Simulation summary

LiKO [Cmce] / r2SCAN+rVV10 / asymmetry η of the gradient at Li: 0.31 / quadrupole coupling of ⁷Li: 0.616 MHz